crystal & space group & case & theory & result & experiment \\
\hline
H$_2$Sb$_2$HfO$_6$ & P$\bar{3}$m1, #164 & - & LDA+U & hole eff. mass (directional harmonic avg.) 2.362 m_e & - \\
Ni$_6$BSn$_2$ & P$\bar{6}$2m, #189 & - & r²SCAN & calculated bandgap 0.00 eV & - \\
Pb5S3Te2 & I4/mmm & - & SevenNet-0 (machine-learned potential) & average volume per atom 30.5 Å^3/atom & - \\
aluminum gallium magnesium selenide (AlGaMgSe$_4$) & R3m, #160 & - & r²SCAN & E$_{form}$ -0.91 eV/atom & - \\
KScTi2O6 & Amm2 & - & r²SCAN & average volume per atom 11.8 Å^3/atom & - \\
Ge$_3$Si & P3m1, #156 & uniaxial [0001] strain of -0.5% & GGA-PBEsol & min. optical phonon freq. at Γ (imag. as negative) 51.97 cm-1 & - \\
hexagonal cesium magnesium chloride & P6$_3$/mmc, #194 & uniaxial [0001] strain of +1.5% & GGA-PBE & a-axis length 7.435 Å; c-axis lattice parameter 6.352 Å; calculated density 2.879 g/cm3; mean nearest-neighbour distance 2.766 Å; shortest Cl–neighbor distance in the first coordination shell 2.527 Å; d$_{max}$ from Cl to its first coordination shell 2.527 Å & unstrained CsMgCl3 (hexagonal, CsNiCl3 type, P63/mmc): a = 7.269, c = 6.187 Å (single crystal, X-ray diffraction), density = 3.07 g/cm³ (single crystal, directly measured density) \\
ZrNbN2 & P-6m2 & +3% biaxial strain in the (0001) plane & SevenNet-l3i5 (machine-learned potential) & min. optical phonon freq. at Γ (imag. as negative) 132.6 cm-1 & - \\